Computed values

Compound, Symmetry, Theory, Remark, Magnetic moment per atom [Bohr magnetons per atom]
tetragonal LaCo2B2, I4/mmm, r²SCAN, -, 0.0
monoclinic ScIn5S4, Pm, r2SCAN+rVV10, -, 0.0
NiZrF7, P21, r2SCAN+U+rVV10, the magnetic order is undecided, 0.0
rhombohedral Ni3ScO6, R-3, r²SCAN, the magnetic order is undecided, 0.0
hexagonal Zn3BN3, P6_3/mmc, r²SCAN, -, 0.0
monoclinic Ca3ScAlSb4, Cc, r²SCAN, -, 0.0
rhombohedral Pt3Zn5Sn2, R-3m, r²SCAN, -, 0.0
hexagonal Ti4Te5, P6_3/mmc, r2SCAN+rVV10, -, 0.0
tetragonal VO(NO3)2, P4/ncc, r2SCAN+U+rVV10, the magnetic order is undecided, 0.0
monoclinic PdTa2O7, P2_1/c, r2SCAN+rVV10, -, 0.0
La2Sc4O9, C2/m, r²SCAN, -, 0.0
monoclinic Ge2WSe7, C2, r2SCAN+rVV10, -, 0.0
tetragonal Sc4MoN4, P4/nmm, r²SCAN, the magnetic order is undecided, 0.0
Cr4O7, P-1, r²SCAN, -, 0.9
monoclinic Y2Ti2O7, C2/m, r²SCAN, -, 0.0
SeBr2, P42/mnm, r²SCAN, -, 0.0
orthorhombic SnSi5, Imm2, r²SCAN, -, 0.0
monoclinic Ni2GeTe5, P2_1/m, r2SCAN+rVV10, -, 0.0
tetragonal Ti2VAl, P4/mmm, r²SCAN, -, 0.5
orthorhombic Cu3VS3, Imm2, r2SCAN+rVV10, -, 0.3
D022 TaPt3, I4/mmm, r²SCAN, -, 0.0
orthorhombic MnFe3B2, Fdd2, r²SCAN, -, 1.6
monoclinic TiTa3C, P2_1/m, r²SCAN, -, 0.0
monoclinic NbMoO2, P2_1/c, r²SCAN, -, 0.0